Computed values

According to HSE06-D3(BJ)//r2SCAN+rVV10 with a ωB97M-V cluster correction, the reaction O-Al(NMe2)2* + H2O → O-Al(NMe2)(OH)* + HNMe2 (co-reactant's ligand exchange; following O-H* + Al(NMe2)3 → O-Al(NMe2)2* + HNMe2; the grafted Al is bonded to one O and one OH of the surface) on α-cristobalite SiO2(101) surface with 4.9 single silanol groups/nm² (slab area 1.63 nm² per cell) (remark: not checked against measurements; includes a rearrangement after desorption; other bonds change too) has an energy of desorption of the volatile reaction product of -0.46 eV.